Simulation summary

[r²SCAN+rVV10 with HSE06 band edges] Bi(0001) on an AlF₃(01−12) (rhombohedral trifluoride structure) substrate: Schottky barrier to the conduction band = 2.11 eV
[r²SCAN+rVV10 with HSE06 band edges] Fm-3m Pt(110) on Fdd2 TiP2S6(100) (remark: this method failed a lab check: a barrier's change between two metals on one substrate): Schottky barrier to the conduction band = 0.535 eV, Schottky barrier to the valence band = 1.79 eV
[r²SCAN+rVV10 with HSE06 band edges] In(101) on Y2SiO5(001) (X2 oxyorthosilicate structure): Schottky barrier to the conduction band = 2.61 eV
[r²SCAN+rVV10 with HSE06 band edges] Ir₃Ge₇(110) deposited on InAs(110) (remark: this method failed a lab check: a barrier's change between two metals on one substrate): Schottky barrier to the conduction band = -0.283 eV, Schottky barrier to the valence band = 0.574 eV
[r²SCAN+rVV10 with HSE06 band edges] WSSe monolayer (S side down) supported on RhTe₂ (remark: this method failed a lab check: a barrier's change between two contacts, against spectra): Schottky barrier to the conduction band = 0.873 eV, Schottky barrier to the valence band = 1.06 eV
[r²SCAN+rVV10 with HSE06 band edges] MnIr(112) deposited on MgSe₂(110) (remark: this method failed a lab check: a barrier's change between two metals on one substrate): Schottky barrier to the conduction band = 1.60 eV, Schottky barrier to the valence band = 1.07 eV
[r²SCAN+rVV10 with HSE06 band edges] Ir(001) on a SnO2-terminated BaSnO₃(001) (cubic perovskite structure) substrate: Schottky barrier to the conduction band = 0.740 eV
[r²SCAN+rVV10 with HSE06 band edges] YbSi₂(11-21) deposited on Ba₃V₂O₈(01-15) (remark: this method failed a lab check: a barrier's change between two metals on one substrate): Schottky barrier to the conduction band = 0.573 eV, Schottky barrier to the valence band = 4.77 eV
[r²SCAN+rVV10 with HSE06 band edges] Ta(110) deposited on orthorhombic BaTiO₃(010) (remark: this method failed a lab check: a barrier's change between two metals on one substrate): Schottky barrier to the conduction band = 0.133 eV, Schottky barrier to the valence band = 3.38 eV
[r²SCAN+rVV10 with HSE06 band edges] P63/mmc Zn(0001) on P-4m2 CdZnTe2(100) [zincblende (110)] (remark: this method failed a lab check: a barrier's change between two metals on one substrate): Schottky barrier to the conduction band = 0.814 eV, Schottky barrier to the valence band = 0.716 eV
[r²SCAN+rVV10 with HSE06 band edges] P63/mmc Ta4AlC3(0001) on Cmc21 Bi2GeO5(100) (remark: this method failed a lab check: a barrier's change between two metals on one substrate): Schottky barrier to the conduction band = 1.29 eV, Schottky barrier to the valence band = 2.25 eV
[r²SCAN+rVV10 with HSE06 band edges] YPd₃(111) deposited on ScAl₃C₃(0001) (remark: this method failed a lab check: a barrier's change between two metals on one substrate): Schottky barrier to the conduction band = 0.697 eV, Schottky barrier to the valence band = 0.0328 eV